{"compound": "monoclinic ZrO2", "space_group": "P21/c", "system": "Al on Zr's site next to Cl on O's site, charge +1, spin 1/2, on the O site with 3 Zr at a mean 2.09 Å, about C1 symmetry, nucleus: O with 3 Zr at 2.06 to 2.17 Å, 2.65 Å from the atom with the most spin", "method": "hybrid DFT (HSE06)", "remark": "this charge is never the stable one", "isotropic part of the ¹⁷O hyperfine tensor [MHz]": -9.68, "uniaxial hyperfine constant b of the oxygen-17 nucleus (A∥ = a + 2b) [MHz]": -11.1, "spin-up minus spin-down electron count in the atom's Voronoi cell [electrons]": 0.064, "local s-channel spin population (PAW-sphere projection) [electrons]": 0.002, "p contribution to the site's PAW-sphere spin magnetisation [electrons]": 0.057}
{"compound": "alpha-alumina", "space_group": "#167", "system": "Ru interstitial defect, charge +3, spin 1/2, about C1 symmetry, nucleus: O with 3 Al at 1.86 to 2.11 Å and 1 Ru at 1.93 Å, 1.93 Å from the atom with the most spin", "method": "DD-PBE0 on HSE06 geometries", "isotropic part of the ¹⁷O hyperfine tensor [MHz]": -5.09, "uniaxial hyperfine constant b of the oxygen-17 nucleus (A∥ = a + 2b) [MHz]": -10.3, "nuclear quadrupole coupling constant of ¹⁷O [MHz]": -3.40, "spin-up minus spin-down electron count in the atom's Voronoi cell [electrons]": 0.054}
{"compound": "monoclinic hafnium oxide", "space_group": "#14", "system": "substitutional vanadium impurity at the Hf site, charge +2, spin 1/2, about C1 symmetry, nucleus: O with 1 V at 1.87 Å and 3 Hf at 2.29 to 2.78 Å, 2.44 Å from the atom with the most spin", "method": "DD-PBE0 on HSE06 geometries", "remark": "a lower, rearranged state exists", "isotropic part of the ¹⁷O hyperfine tensor [MHz]": -20.1, "uniaxial hyperfine constant b of the oxygen-17 nucleus (A∥ = a + 2b) [MHz]": -16.8, "nuclear quadrupole coupling constant of ¹⁷O [MHz]": 2.19, "spin-up minus spin-down electron count in the atom's Voronoi cell [electrons]": 0.103}
{"compound": "HfZrO4", "space_group": "Pc", "system": "La on Zr's site next to W on Hf's site, polar orthorhombic phase, Hf and Zr in alternate (001) planes, charge 0, spin 1/2, about C1 symmetry, nucleus: O with 1 W at 2.09 Å, 2 Zr at 2.15 to 2.37 Å and 1 Hf at 2.22 Å, 2.09 Å from the atom with the most spin", "method": "hybrid DFT (HSE06)", "isotropic part of the ¹⁷O hyperfine tensor [MHz]": 0.05, "uniaxial hyperfine constant b of the oxygen-17 nucleus (A∥ = a + 2b) [MHz]": -4.84, "nuclear quadrupole coupling constant of ¹⁷O [MHz]": -2.21, "EFG asymmetry parameter η": 0.74, "spin-up minus spin-down electron count in the atom's Voronoi cell [electrons]": 0.039, "p contribution to the site's PAW-sphere spin magnetisation [electrons]": 0.012}